Formula  Space group  Case  Theory  Remark  Result
β-Ga2O3  C2/m  Cl on O's site next to Fe on Ga's site, charge +1, spin 5/2, on the O site with 3 Ga at a mean 1.91 Å and the Ga site with 6 O at a mean 2.00 Å, about C1 symmetry, nucleus: Ga with 4 O at 1.83 to 1.86 Å, 3.38 Å from the atom with the most spin  PBEsol on HSE06 geometries  -  ⁶⁹Ga quadrupole coupling constant -14.7 MHz; ∫(ρ↑ − ρ↓) dV over the atom's Voronoi cell 0.010 electrons
GaN (gallium nitride)  -  Zn-Be pair (Zn_Ga–Be_Ga), charge -1, spin 1/2, about C1 symmetry, nucleus: Ga with 4 N at 1.95 to 1.97 Å, 4.59 Å from the atom with the most spin  DD-PBE0 on HSE06 geometries  the sign means little, as η is near 1  ⁶⁹Ga quadrupole coupling constant 5.96 MHz